Within DFT (PBEsol), the (110) surface of Ag2In2GeO6 (C2/m) (9.4 Å film) is found to have a γ_surf of 0.99 J m-2.
Within HSE06 hybrid DFT, a (110) slab of anti-post-perovskite NPV3 (t_film = 8.8 Å) (remark: doubtful: it includes the strain energy of another functional's geometry) is found to have a γ_surf of 2.28 J m-2.
Within DFT (PBEsol), a (10-10) slab of Hf3N4Sc2 (P-3m1) (t_film = 5.5 Å) is found to have a γ_surf of 2.88 J m-2.
The (110) surface of Sc5Ru4Rh (P4/mmm) (9.0 Å film) was studied in HSE06 hybrid DFT (remark: doubtful: it includes the strain energy of another functional's geometry), where its γ_surf equals 2.04 J m-2.
A (101) slab of CrRu5Si4 (P4/mmm) (t_film = 8.5 Å) was studied in PET-OMat-S (machine-learned potential) (remark: not the ground state), where its γ_surf equals 2.55 J m-2.
Within DFT (PBEsol), a (10-10) slab of Al4MgY (P-3m1) (t_film = 9.5 Å) is found to have a γ_surf of 1.12 J m-2.
Within HSE06 hybrid DFT, a (110) slab of Br4F2Rb2Ta (C2/m) (t_film = 11.9 Å) (remark: doubtful: it includes the strain energy of another functional's geometry) is found to have a γ_surf of 0.04 J m-2.
Within r2SCAN meta-GGA, a (110) slab of CuTa5 (C2/m) (t_film = 9.6 Å) is found to have a γ_surf of 2.84 J m-2.